Simulation summary

[TPSS] BeSiTi in P63/mmc: theoretical energy band gap = 0.00 eV
[RPBE+SOC] gallium antimonide-I: cell volume per atom = 31.1 Å3/atom
[PBEsol] KSbSn in P63mc: formation enthalpy = -0.33 eV per atom
[r²SCAN] α-nickel(II) sulfide in P63/mmc: electronic DOS in a window of about ±0.2 eV centered on the Fermi energy = 0.633 states/eV per atom, mean carrier speed at the Fermi energy = 3.544 10⁵ m/s, Drude plasma energy ħω_p averaged over directions = 4.473 eV, intraband plasma frequency ωp (E ∥ ab) = 3.808 eV, c-axis Drude plasma frequency = 5.570 eV, orientation-averaged ρλ product = 11.33 10⁻¹⁶ Ω m²